Calculated properties

[GGA-PBEsol] NaCl-type tin monoarsenide, Vac_Sn[0] defect, supercell size: 32 atoms: average outward displacement of the defect's nearest neighbors = 0.054 Å, maximum host-atom displacement Δr_max = 0.054 Å
[HSE] MgZnO2 [P3m1], (11-20) surface, 6.5 Å film: conduction band minimum below the vacuum level = 2.98 eV
[PBE+D3] BiSbI6 [R3], 2D sheet, 2L: conduction band minimum below the vacuum level = 3.93 eV
[HSE06@PBE] 4H-carborundum(10-10) surface [P6_3mc], 5.4-Å-thick slab passivated with hydrogen: calculated band gap E_g = 4.21 eV; vs experiment: bulk SiC (4H, P63mc): band gap 3.3 eV (indirect)